Computed values

As4 Hf3 Sr1 [P6<sub>3</sub>/mmc, no. 194]; DFT-r2SCAN; mean Bader basin volume (Sr) 19.3 Å³; mean Bader basin volume (Hf) 14.3 Å³; mean Bader basin volume (As) 28.3 Å³
RbTl2LaCl6 [R3]; r2SCAN+rVV10; mean Bader basin volume (Rb) 27.6 Å³; mean Bader basin volume (Tl) 34.3 Å³; mean Bader basin volume (La) 21.2 Å³; mean Bader basin volume (Cl) 36.1 Å³
As1 Hf4 Ni2 P1 [Pm, no. 6]; DFT-r2SCAN; mean Bader basin volume (Hf) 14.4 Å³; mean Bader basin volume (Ni) 17.3 Å³; mean Bader basin volume (As) 20.9 Å³; mean Bader basin volume (P) 19.5 Å³
In11 Sr3 [Immm, no. 71]; DFT-r2SCAN; mean Bader basin volume (Sr) 21.5 Å³; mean Bader basin volume (In) 30.4 Å³
TbCu3Fe4O12 [Im-3]; r2SCAN+U; mean Bader basin volume (Tb) 13.0 Å³; mean Bader basin volume (Cu) 9.1 Å³; mean Bader basin volume (Fe) 7.2 Å³; mean Bader basin volume (O) 10.9 Å³
La2Ni4SnGe3 [P-4m2]; DFT-r2SCAN; mean Bader basin volume (La) 20.9 Å³; mean Bader basin volume (Ni) 15.0 Å³; mean Bader basin volume (Sn) 20.2 Å³; mean Bader basin volume (Ge) 18.7 Å³
Mg14NiCrO16 [P4/mmm]; r2SCAN+U; mean Bader basin volume (Mg) 4.5 Å³; mean Bader basin volume (Ni) 9.2 Å³; mean Bader basin volume (Cr) 8.6 Å³; mean Bader basin volume (O) 13.7 Å³
Al1 Ga1 In2 Te4 [C2, no. 5]; r2SCAN+rVV10; mean Bader basin volume (In) 29.7 Å³; mean Bader basin volume (Ga) 18.4 Å³; mean Bader basin volume (Al) 9.1 Å³; mean Bader basin volume (Te) 43.2 Å³
C6H5BrN2O [P21/c]; r2SCAN+rVV10; mean Bader basin volume (C) 9.2 Å³; mean Bader basin volume (H) 4.8 Å³; mean Bader basin volume (O) 17.5 Å³; mean Bader basin volume (N) 16.1 Å³; mean Bader basin volume (Br) 37.5 Å³
AgBrCl [Cm]; r2SCAN+rVV10; mean Bader basin volume (Ag) 17.7 Å³; mean Bader basin volume (Br) 31.2 Å³; mean Bader basin volume (Cl) 27.6 Å³
Co1 O6 Si2 Zn1 [C2/c, no. 15]; r2SCAN+U; mean Bader basin volume (Zn) 10.6 Å³; mean Bader basin volume (Co) 9.3 Å³; mean Bader basin volume (Si) 2.8 Å³; mean Bader basin volume (O) 14.1 Å³
Nb1 O4 V1 [C222<sub>1</sub>, no. 20]; r2SCAN+U; mean Bader basin volume (Nb) 9.0 Å³; mean Bader basin volume (V) 8.2 Å³; mean Bader basin volume (O) 14.0 Å³
Br8 In2 Pb1 U1 [P-1, no. 2]; r2SCAN+U; mean Bader basin volume (Pb) 26.1 Å³; mean Bader basin volume (In) 33.1 Å³; mean Bader basin volume (U) 20.4 Å³; mean Bader basin volume (Br) 41.3 Å³
K3 Na1 Sn2 Zn2 [Pm, no. 6]; DFT-r2SCAN; mean Bader basin volume (K) 25.0 Å³; mean Bader basin volume (Na) 13.7 Å³; mean Bader basin volume (Zn) 31.7 Å³; mean Bader basin volume (Sn) 57.1 Å³
Hf1 Mg1 Sc2 [P4/mmm, no. 123]; DFT-r2SCAN; mean Bader basin volume (Sc) 16.0 Å³; mean Bader basin volume (Mg) 26.6 Å³; mean Bader basin volume (Hf) 35.2 Å³
Au2 Mn2 Pd7 [Imm2, no. 44]; DFT-r2SCAN; mean Bader basin volume (Mn) 10.6 Å³; mean Bader basin volume (Pd) 16.6 Å³; mean Bader basin volume (Au) 18.4 Å³
Li5 P3 Ti1 [C2/c, no. 15]; DFT-r2SCAN; mean Bader basin volume (Li) 3.7 Å³; mean Bader basin volume (Ti) 11.5 Å³; mean Bader basin volume (P) 39.9 Å³
Ag2 Ce1 Te4 Tl2 [C2/m, no. 12]; r2SCAN+rVV10; mean Bader basin volume (Tl) 29.6 Å³; mean Bader basin volume (Ag) 21.2 Å³; mean Bader basin volume (Ce) 21.2 Å³; mean Bader basin volume (Te) 37.4 Å³
Ge1 K2 Se4 [P2<sub>1</sub>/c, no. 14]; r2SCAN+rVV10; mean Bader basin volume (K) 21.7 Å³; mean Bader basin volume (Ge) 15.6 Å³; mean Bader basin volume (Se) 37.2 Å³
C1 Co2 La2 Sn1 [Immm, no. 71]; DFT-r2SCAN; mean Bader basin volume (La) 23.1 Å³; mean Bader basin volume (Co) 16.6 Å³; mean Bader basin volume (Sn) 28.3 Å³; mean Bader basin volume (C) 13.8 Å³
B2 Mn1 Mo1 [Amm2, no. 38]; DFT-r2SCAN; mean Bader basin volume (Mo) 12.6 Å³; mean Bader basin volume (Mn) 9.3 Å³; mean Bader basin volume (B) 8.2 Å³
Ag1 Au1 Ba4 O1 [Cmcm, no. 63]; DFT-r2SCAN; mean Bader basin volume (Ba) 31.9 Å³; mean Bader basin volume (Ag) 49.9 Å³; mean Bader basin volume (Au) 49.8 Å³; mean Bader basin volume (O) 17.2 Å³
CaMo2O4 [Pmmn]; r2SCAN+U; mean Bader basin volume (Ca) 12.9 Å³; mean Bader basin volume (Mo) 12.2 Å³; mean Bader basin volume (O) 14.2 Å³
Ba7 Ca5 [Cmmm, no. 65]; DFT-r2SCAN; mean Bader basin volume (Ba) 53.0 Å³; mean Bader basin volume (Ca) 59.1 Å³